Calculated properties

According to PBEsol, Hf2Zr2Ni3As8 (space group P-4m2) has a formation enthalpy of -0.78 eV atom⁻¹.
According to PBEsol, Zr3RhCu2Al3 (space group P-62m) has a formation enthalpy of -0.59 eV atom⁻¹.
According to r2SCAN, TiMoC (space group R3m, rhombohedral) has a formation enthalpy of -0.48 eV atom⁻¹.
According to PET-OMat-S (machine-learned potential), Sc4Rh8Zn2InGe (space group C2/m) has a formation enthalpy of -0.82 eV atom⁻¹.